At the a learned potential, Reuss's bound at 300 K, on a structure that the potential relaxed and DFT didn't level, monoclinic ReIrSi2 in P21, no. 4 shows a Reuss bulk modulus at 300 K by a learned potential of 212.3 GPa. According to HSE06 with spin-orbit coupling, orthorhombic InOI in Cmcm, no. 63 has an excess of the least direct gap over the band gap by HSE06 with spin-orbit coupling of 0.16 eV and a narrowing of HSE06's band gap by spin-orbit coupling of 0.07 eV. At the r²SCAN level, Heusler Ru2TiAl in Fm-3m, no. 225 shows a resistivity at 300 K of 23.1 μΩ cm. According to r²SCAN, tetragonal SrRh2Si2 in I4/mmm, no. 139 has a net magnetic moment of 0.00 μB per atom. According to r2SCAN+rVV10, orthorhombic Hg2O in Cmcm, no. 63 has a theoretical band gap of 0.81 eV. At the r2SCAN+rVV10 level, Nb2Te in P4/nmm shows a volume of 21.6 Å³ per atom. At the r²SCAN level, trigonal SrAs2O6 in P-31m, no. 162 shows a volume of 12.5 Å³ per atom. At the HSE06 level, monoclinic Na3ScBr6 in C2, no. 5 shows a theoretical least direct gap of 4.72 eV.